We ran HSE on a regular Si-O bond near the interface of HfO2/SiO2 on Si0.75Ge0.25(001) strained to Si (0.5 Å into the amorphous SiO2 from interface 1, the upper (001) face of Si0.75Ge0.25 against SiO2, total charge 0, reaction: Si-O + NH3 → Si-NH2 + H-O) (remark: one path at one site in one model; may include a change elsewhere in the stack; not checked against measurements) and found that its energy change from the isolated neutral site and gaseous NH3 to the initial state is -1.70 eV and its saddle-point energy relative to the neutral site and NH3 at infinite separation is 1.39 eV.
We ran LDA on Ruddlesden-Popper Sr2TiO4 ((001) film at +2% biaxial strain, space group I4/mmm, the ideal Ruddlesden-Popper cell's axes a ≤ b) (remark: not checked against measurements; functionals disagree on whether it's polar) and found that its ionic contribution to the polarization based on formal charges is 0.0 μC/cm².
We ran r2SCAN+rVV10 on an antiparallel bilayer of H-MoTe2 in AbA CbC stacking (sites lettered from the bottom, anions in capitals) (remark: not checked against measurements) and found that its relative energy with respect to AbA BaB stacking is 36.49 meV per unit cell.
When an In atom (neighbours O at 2.11, 2.16, 2.18, 2.20, 2.24 and 2.28 Å; nearest metal Ga at 2.95 Å; 4.35 Å from the defect) at an O vacancy (charge +1; the missing O was bonded to 3 Ga; nearest metals Ga at 1.8 Å, Ga at 2.3 Å, Ga at 2.7 Å, Ga at 2.9 Å and Ga at 3.0 Å) in amorphous InGaO_x (In/Ga = 1/2) is calculated with LAK on r2SCAN geometries (remark: not checked against measurements; a learned potential made the glass; it may ionize in a larger cell; the isotropic part lacks core polarization; this form is never the stable one in HSE06), the isotropic part of the ¹¹⁵In hyperfine tensor is 71.8 MHz, the ¹¹⁵In hyperfine coupling tensor principal component (smallest in magnitude) is 71.4 MHz, the principal value of A(¹¹⁵In) with the second-largest magnitude is 71.4 MHz and the ¹¹⁵In A-tensor principal value (largest by absolute value) is 72.5 MHz.
We ran RPBE on rescaled r2SCAN geometries (VASP) on Ga replacing Al at the coherent twin interface with (111) twin plane in aluminum [Fm-3m] (remark: not checked against measurements) and found that its E_seg at the site nearest the fault plane, negative for binding is -0.029 eV.
We ran transition-state theory on optB88-vdW//r2SCAN+rVV10 on MoCl5 adsorbed on a full inhibitor layer of butylphosphonic acid (bound by BuPO3H2 → PC4H10O3* + ½ H2; 5.9 per nm²) on bare Mo(110) (1.54 nm² cell) (remark: not checked against measurements; each molecule is taken to wait as the bound ion; the adsorbed precursor is ionized, so this holds only at about one per cell; with estimated vibrations) and found that its Arrhenius E_a for molecular desorption at 400 °C is 1.38 eV, its log10 of the rate constant for non-dissociative desorption in s⁻¹ at 250 °C is 3.5, its log10 of the rate constant for non-dissociative desorption in s⁻¹ at 400 °C is 6.5 and its log10 of the rate constant for non-dissociative desorption in s⁻¹ at 550 °C is 8.4.
When the gas-phase reaction SiF3(NMe2) → SiF2(NMe2) + F is calculated with a collision-limit estimate on ωB97M(2)//PBE0-D3(BJ) (remark: not checked against measurements), the upper bound on log10(k∞/s⁻¹) at 200 °C is -56.8, the upper bound on log10(k∞/s⁻¹) at 300 °C is -43.8 and the upper bound on log10(k∞/s⁻¹) at 400 °C is -34.7.
We ran B2GP-PLYP-D3(BJ)//ωB97X-D3(BJ) on gaseous NiF(dmap)⁺ (doublet, cation of: (1-dimethylamino-2-propoxo)fluoronickel) (remark: spin-contaminated) and found that its E_el(quartet) − E_el(doublet) is 0.14 eV.
We ran GGA-PBEsol on monoclinic (P21/c) Hf0.5Zr0.5O2 with Er on 18.8% of the cation sites and compensating vacancies on 4.69% of the O sites (stress-free, one quasi-random Hf13Zr13Er6O61 cell) (remark: not checked against measurements) and found that its shortest pseudocubic lattice parameter is 5.180 Å, its intermediate pseudocubic lattice parameter is 5.208 Å and its longest edge of the pseudocubic cell is 5.322 Å.
When Al-site Ge at the (111) ISF in aluminum arsenide [F-43m] (charge +1) is calculated with r²SCAN (remark: not checked against measurements), the dopant segregation energy at the site closest to the fault plane, taken from the side of the polar fault with the lower dopant energy, negative values meaning segregation is favored is 0.039 eV and the dopant segregation energy at the most favorable site near the fault, taken from the side of the polar fault with the lower dopant energy, negative values meaning segregation is favored is 0.014 eV.
We ran PBE0-D3(BJ)//ωB97X-D3(BJ) on the gas-phase dissociative electron attachment e⁻ + BF2Br → BF2 + Br⁻ (remark: not checked against measurements) and found that its 0 K thermochemical threshold energy is 1.09 eV.
When a freestanding (101)-oriented nonpolar Pbcn Hf0.5Zr0.5O2 thin film with a thickness of 7 cation layers (indexed on a 4.9 × 5.7 × 5.2 Å cell, Hf and Zr in alternate planes, bare) is calculated with r2SCAN+rVV10 (remark: not checked against measurements), the average Bader charge on the cations of cation plane 1, counting inwards from the surface (mean of the two sides) is 2.61 e, the average Bader charge on the cations of cation plane 2, counting inwards from the surface (mean of the two sides) is 2.65 e, the average Bader charge on the cations of cation plane 3, counting inwards from the surface (mean of the two sides) is 2.66 e and the average Bader charge on the cations of cation plane 4, counting inwards from the surface (mean of the two sides) is 2.67 e.